* clean (100)-oriented TiN surface, reaction Si2Cl6 → Si(SiCl3)Cl2* + Cl* at a full inhibitor layer of butanethiol (bound by BuSH → C4H9S* + ½ H2; 5.6 per nm²), less one molecule per cell,, in-plane cell area 1.78 nm², pressure of the gas 10 Pa: transition-state theory on r²SCAN+rVV10 (remark: not checked against measurements; a product has no bond to the surface, and might desorb; from a constrained structure, not a true saddle; includes a rearrangement of the surface; other bonds change too; the inhibitors move aside, over an unknown barrier; the reference layer relaxed to a lower form; the top may be a constrained point on the way into the layer; with estimated vibrations) log10 of the backward rate constant (s⁻¹) at 400 °C 5.5